According to GGA-PBE, NaGaSe$_2$ in I4/mcm has an a of 7.691 angstrom, a unit-cell parameter c of 6.454 angstrom, a crystallographic density D$_x$ of 4.361 g/cc, a mean NN distance of 2.657 angstrom and a minimum atomic pair distance r$_{min}$ of 2.468 angstrom. At the r²SCAN+rVV10 level, a neutral Sc-on-Li antisite in LiCoSc2 in Fm-3m (32-atom cell, from the pure elements) shows a formation enthalpy of 0.71 eV. At the GGA-PBEsol level, a (100) slab of PbSnSe$_2$ in P4/nmm (8.7 Å film) shows an electron affinity χ of 3.57 eV. According to GGA-PBE, Ga$_3$Al$_5$P$_4$Sb$_4$ in R3m has an a of 4.142 angstrom and a unit-cell parameter c of 81.57 angstrom.